Simulation summary

[HSE06] CaPd2SiP (I4mm): DOS within ~0.2 eV of EF = 0.307 states/eV per atom
[vdW-DF-C09] tetragonal LaZn3Al (I4mm): DOS within ~0.2 eV of EF = 0.444 states/eV per atom